DFT results

When the (101) surface of Ti5AlSb2 [I4/mcm] (11.5 Å film) is calculated with vdW-DF-cx, the computed energy band gap is 0.00 eV.

When RhRbCs₃O₄ [No. 8] is calculated with M06-SX, the computed energy band gap is 2.94 eV.

We ran HSE06 on the AlZn₂Rh₃(010) surface [No. 65] (6.3 Å thin film) and found that its computed energy band gap is 0.00 eV.

When the Al₄AuSc₅(101) surface [No. 123] (9.9 Å thin film) is calculated with HSE06, the computed energy band gap is 0.00 eV.